Computed values

formula  symmetry  functional  result
Tl4CdI6 (thallium cadmium iodide)  P4/mnc, #128  r²SCAN and r²SCAN+rVV10  ion-clamped dielectric constant 6.11; phonon contribution to the static permittivity 15.2; optical index n 2.47; Δn 0.009; sub-bandgap reflectance 0.180; electronic polarizability 60.5 Å³ per formula unit
Ga2TaSbO8  Cmmm, #65  HSE06  ion-clamped dielectric constant 4.17; optical index n 2.04; Δn 0.206; sub-bandgap reflectance 0.117; electronic polarizability 15.9 Å³ per formula unit
Ca2ZnMoN4 (calcium zinc molybdenum nitride)  Pmn2_1, #31  r2SCAN  ion-clamped dielectric constant 5.62; phonon contribution to the static permittivity 7.25; optical index n 2.37; Δn 0.236; sub-bandgap reflectance 0.165; electronic polarizability 17.4 Å³ per formula unit
BiZn2O2(PO4)  Pnma, #62  HSE06  ion-clamped dielectric constant 3.61; optical index n 1.90; Δn 0.118; sub-bandgap reflectance 0.096; electronic polarizability 13.6 Å³ per formula unit